When p-type carriers in TlC6OF5 (P-1) is calculated with r2SCAN + SOC (remark: The holes are so heavy that they may hop rather than move in bands, which the calculation assumes), the Seebeck coefficient at 300 K and a carrier concentration of 1e+18 cm⁻³ is 672 μV K⁻¹, the Seebeck coefficient at 300 K and a carrier concentration of 1e+19 cm⁻³ is 474 μV K⁻¹, the Seebeck coefficient at 300 K and a carrier concentration of 1e+20 cm⁻³ is 279 μV K⁻¹ and the Seebeck coefficient at 300 K and a carrier concentration of 1e+21 cm⁻³ is 103 μV K⁻¹.